{"formula": "SrPdAg4", "sg": "P-6m2", "xc": "DFT-r2SCAN", "phonon-limited resistivity at 300 K along the most conductive direction (r2SCAN) [uOhm cm]": 5.55, "ratio of the largest to the smallest principal resistivity calculated with r2SCAN": 1.4, "Ziman resistivity ρe-ph at T = 77 K (r²SCAN) [uOhm cm]": 1.45, "temperature coefficient of resistivity (TCR) due to electron-phonon scattering at 300 K, calculated with r2SCAN [% per K]": 0.343, "Drude transport lifetime τtr at T = 300 K [fs]": 22.7, "r2SCAN plasma frequency [eV]": 5.60}
{"formula": "GeIBr", "sg": "No. 59", "xc": "rev-vdW-DF2", "magnetization M [μB per atom]": 0.00}
{"formula": "Nb2Tc3Fe", "sg": "No. 123", "xc": "DFT-r2SCAN", "magnetization M [μB per atom]": 0.58}
{"formula": "Y2SnTe5Se2", "sg": "No. 63", "xc": "r²SCAN+rVV10", "formation energy [eV per atom]": -1.04}
{"formula": "MgMnGe", "sg": "No. 129", "xc": "DFT-r2SCAN", "magnetization M [μB per atom]": 0.00}
{"formula": "YZrSb", "sg": "No. 139", "xc": "r²SCAN+rVV10", "formation energy [eV per atom]": -0.96}
{"formula": "TaC2O4", "sg": "No. 8", "xc": "r²SCAN+rVV10", "magnetization M [μB per atom]": 0.00}
{"formula": "Ra2ZnN2", "sg": "I4/mmm", "xc": "HSE06 with spin-orbit coupling where it matters", "electron band mass [mₑ]": 0.32}
{"formula": "LiVAs", "sg": "No. 62", "xc": "DFT-r2SCAN", "largest site-resolved magnetic moment [μ_B]": 2.18, "magnetisation μ0M [T]": 0.00, "unsigned degree of spin polarisation at EF [%]": 0.0, "energy of the lowest non-ferromagnetic order relative to the ferromagnetic state [meV per magnetic atom]": -83.3}
{"formula": "CaZnAl3", "sg": "No. 107", "xc": "DFT-r2SCAN", "formation energy [eV per atom]": -0.31}
{"formula": "cubic niobium carbide", "xc": "DFT-PBEsol", "D_calc [g cm⁻³]": 7.91, "DOS at EF [per eV per atom]": 0.36, "lab value": "density = 7.8 g/cm³ (face-centred cubic)"}
{"formula": "Na2SrPb2Te4", "sg": "No. 166", "xc": "DFT-r2SCAN", "remark": "without LO-TO splitting", "highest Γ-point phonon frequency [cm⁻¹]": 183}
{"formula": "ordered Ba0.5Ca0.5AlSi", "sg": "No. 187", "xc": "anisotropic Eliashberg theory in PBEsol", "critical temperature within the anisotropic Migdal–Eliashberg formalism [K]": 0.8}
{"formula": "BaHf2O5", "sg": "No. 65", "xc": "DFT-HSE06", "theoretical band gap [eV]": 4.85}
{"formula": "Rb2Sn(OH)6", "sg": "R-3", "xc": "r²SCAN+rVV10", "average volume per atom [Å3/atom]": 11.0}
{"formula": "Mg3CuAl5", "sg": "No. 164", "xc": "DFT-r2SCAN", "D_calc [g cm⁻³]": 2.87, "cohesive energy [eV per atom]": 3.06, "DOS at EF [per eV per atom]": 0.367}
{"formula": "SrHg2", "sg": "P6/mmm", "xc": "r²SCAN+rVV10, from the Fermi surface", "mean plasma frequency [eV]": 4.59}
{"formula": "CsNa2Li2Cl5", "sg": "Amm2", "xc": "a learned potential, harmonic, on a structure that the potential relaxed and DFT didn't", "wavenumber of the lowest-lying q = 0 optical phonon computed with an ML potential (negative for an unstable mode) [cm⁻¹]": 39, "maximum phonon frequency at Γ from a machine-learned interatomic potential (no NAC) [cm⁻¹]": 401, "minimum phonon frequency over cell-doubling q-points with a machine-learned interatomic potential (negative values denote imaginary frequencies) [cm⁻¹]": 17, "wavenumber of the largest imaginary mode from a machine-learned force field (written as negative, 0 if absent) [cm⁻¹]": 0, "MLIP maximum phonon frequency [cm⁻¹]": 444, "mean phonon frequency ⟨ω⟩ (MLIP) [cm⁻¹]": 163}
{"formula": "ZrMoP", "sg": "No. 189", "case": "no spin", "xc": "DFT-r2SCAN", "average volume per atom [Å3/atom]": 16.0}
{"formula": "tetragonal rutile tin dioxide", "xc": "r²SCAN with independent particles and HSE06's gap", "electronic contribution to the relative permittivity at the independent-particle level": 3.75, "V-number": 30.7, "polarization anisotropy of the absorption onset [eV]": 0.67, "maximum theoretical power conversion efficiency (PCE) of a solar absorber layer 500 nm thick [%]": 0.7, "α at λ = 589 nm [per μm]": 0.00, "lab value": "electronic permittivity = 3.92 (rutile, low temperature)"}
{"formula": "LuGaAl2", "sg": "No. 123", "xc": "DFT-PBEsol", "ρ(300 K) for 8 nm × 8 nm wire [uOhm cm]": 22.6}
{"formula": "Hg3As4O12", "sg": "No. 162", "xc": "DFT-r2SCAN", "magnetization M [μB per atom]": 0.00}
{"formula": "Bi2InSe4I", "sg": "R3m", "xc": "DFT-r2SCAN", "minimum directional electron effective mass [mₑ]": 0.28, "maximum directional electron effective mass [mₑ]": 17.38, "DOS effective mass of electrons mde [mₑ]": 0.61, "energy separation to the next conduction band at the CBM [eV]": 0.68, "smallest splitting between the lowest and next conduction bands near the conduction band minimum [eV]": 0.63, "smallest principal effective mass of holes [mₑ]": 1.27}
{"formula": "Th5SbTe4", "sg": "No. 87", "xc": "DFT-r2SCAN", "formation energy [eV per atom]": -1.16}